Compound & Space group & Case & Theory & Remark & Result \\
\hline
RhSi & Pnma & Co on Si's site & DFT-r2SCAN & not checked against measurements & dissolution energy of Co with elemental bulk Co and Si as reference states 2.75 eV \\
a-SiOC with 9% C and no H, with a single Ir interstitial & - & charge state +1, EF at midgap, averaged over the lowest-energy site of each cell & DD-PBE0 on r2SCAN geometries & not checked against measurements; the glass is a bond-switching model & insertion energy relative to an isolated Ir atom -2.61 eV \\
NiSi2 & Fm-3m & interstitial Cu & PBEsol on r2SCAN geometries & not checked against measurements & solution energy of Cu relative to bulk Cu 2.06 eV \\
excess W atom dissolved in P-doped SiO2 glass with P:Si of 1:8 & - & charge state +1, EF at midgap, averaged over the lowest-energy site of each cell & DD-PBE0 on r2SCAN geometries & not checked against measurements; the glass is a bond-switching model & insertion energy relative to an isolated W atom -2.95 eV \\
titanium aluminum carbide (Ti2AlC) & P63/mmc, hexagonal & W incorporated on the Ti sublattice & DFT-r2SCAN & not checked against measurements & dissolution energy of W with elemental bulk W and Ti as reference states 0.82 eV \\
Ni2Al3 & P-3m1 & Re on Al's site, the lowest of the inequivalent sites & RPBE on r2SCAN geometries & not checked against measurements & dissolution energy of Re with elemental bulk Re and Al as reference states 2.46 eV \\
ruthenium silicide (RuSi) & Pm-3m, cubic & He interstitial, He(g) → He at the minimum-energy site, neighbors: 1 Si, 1 Ru & r2SCAN+rVV10 on rescaled r2SCAN geometries & not checked against measurements & solution energy E_sol excluding zero-point energy 6.13 eV; solution energy with zero-point vibrational energy (ZPVE) evaluated at the r2SCAN level 6.26 eV \\
palladium silicide (Pd2Si) & P-62m, hexagonal & Ru incorporated on the Pd sublattice, most stable of the symmetry-inequivalent sites & RPBE on r2SCAN geometries & not checked against measurements & dissolution energy of Ru with elemental bulk Ru and Pd as reference states 0.73 eV \\